formula  system  theory  remark  result
Fe_5 cluster on low-cristobalite SiO2(101) with 4.9 single silanol groups per square nanometre  -  r2SCAN+rVV10  this method missed its lab check; reactions weren't searched for, so a lower one may exist  energy of a surface-bond-breaking form relative to the ground-state intact form -1.67 eV
amorphous In-Ga-Zn oxide (In:Ga:Zn = 1:1:2)  O atom (bonded to 2 In and 2 Zn at 1.90 to 2.20 Å), defect-free, quenched sample 7  LAK on r2SCAN geometries  such values missed their lab check; a learned potential made the glass  ¹⁷O NMR quadrupolar coupling parameter C_Q -1.79 MHz
Cu/Pt(111) (single adatom, 1.5% biaxial compression)  -  r2SCAN+rVV10  the program warned about an electronic state  shortest distance to an Pt atom at the transition state of the lowest-barrier hop 2.41 Å; transition-state height above the clean surface's topmost atom, for the lowest-barrier hop 1.88 Å; Bader charge at the saddle point of the lowest-barrier hop 0.41 e; magnitude of the adatom's Hirshfeld magnetic moment (spin only) at the easiest hop's transition state 0.00 μB
the reaction SiHCl3* → SiHCl2* + Cl* on Ru/Si-terminated CsCl-type RuSi(110) precovered with 6.2 CO per nm²  0.97 nm² cell  r2SCAN+rVV10//rev-vdW-DF2  not checked against measurements; the surface itself rearranges  ΔE of reaction with adsorbates at infinite separation -0.69 eV